First-principles data

Within GGA-PBEsol, the (110) surface of MoGaO3 (C2/c) (13.4 Å film) (remark: not the ground state) is found to have a VBM depth below vacuum of 4.07 eV.

Within HSE, a (001)-oriented surface of Lu2TiO5 (Cmcm) (15.4 Å film) is found to have a VBM depth below vacuum of 5.33 eV.

A 2D sheet of ordered ZrSe1.5Te0.5 (Cm) (2 layers) was studied in HSE03 (remark: doubtful: this k-mesh is coarse for a metal), where its VBM depth below vacuum equals 5.36 eV.

Within r²SCAN+rVV10, the (10-11) surface of BaBi2O6 (P-31m) (11.1 Å film) is found to have a VBM depth below vacuum of 7.08 eV.

A (010)-oriented surface of Mg2ZnO3 (Cmmm) (19.1 Å film) was studied in N12-SX, where its VBM depth below vacuum equals 4.96 eV.

A (010)-oriented surface of Ca2MgO3 (Immm) (11.6 Å film) was studied in MS-PBEl, where its VBM depth below vacuum equals 4.15 eV.

A 2D sheet of NpSe3 (P21/m) (1 layer) was studied in HSE06+D3(BJ), where its VBM depth below vacuum equals 5.86 eV.

Within HISS+SOC, a (001)-oriented surface of Sn4OF6 (P212121) (8.0 Å film) is found to have a VBM depth below vacuum of 6.77 eV.